Simulation summary

r2SCAN gives orthorhombic NbPt2 (Immm, orthorhombic) ([010] axis strained uniaxially by +3%) a lowest optical phonon at the zone centre (negative if imaginary) of 97.23 cm⁻¹.
LDA gives trigonal HgCd3STe3 (P3m1, trigonal) a lowest optical phonon at the zone centre (negative if imaginary) of 18.13 cm⁻¹.